First-principles data

Formula & Space group & System & Theory & Remark & Formation energy [eV] \\
\hline
ordered Ta0.5Nb0.5C & P-1 & neutral vacant Nb site (Va_Nb) (site 1 of 2), vs. pure elements, 32 atoms/cell & DFT (PBEsol) & - & 4.84 \\
4H hexagonal perovskite BaCrO3 & - & neutral vacant Cr site (Va_Cr), vs. pure elements, 40 atoms/cell & hybrid DFT (HSE06) & not the ground state; doubtful: it includes the strain energy of another functional's geometry & 6.70 \\